1. SrBaH$_{3}$I in C2/m, No. 12, with the lattice vectors of BaSrH$_{3}$Br: GLLB-SC calculated band gap 4.48 eV
2. ordered BaMgTe$_{0.5}$Se$_{1.5}$ in Pm, No. 6: r²SCAN volume 29.3 Å³/atom
3. laitakarite (Bi$_{4}$Se$_{2}$S), P = 1.5 GPa: HSE06+D3(BJ) density of states within about 0.2 eV of the Fermi level 0.061 states/eV per atom
4. Pb3CdSSe3 in Cm: r²SCAN calculated smallest direct gap 1.236 eV
5. Ti4RhPd in P4/mmm, -1% biaxial strain in the (001) plane: r²SCAN density of states within about 0.2 eV of the Fermi level 0.608 states/eV per atom, energy relative to the unstrained cell 1.762 meV/atom, mean in-plane stress, positive in tension -1.754 GPa
6. wurtzite germanium carbide: PET-MAD-S 1.6 (machine-learned potential) volume 11.9 Å³/atom
7. HfCs$_{2}$Br$_{5}$I in I4mm, No. 107, ε_[110] = -2%, uniaxial: r2SCANh calculated band gap 3.75 eV
8. Ta5NbC3 in P3m1: MACE-MPA-0 (machine-learned potential) volume 13.9 Å³/atom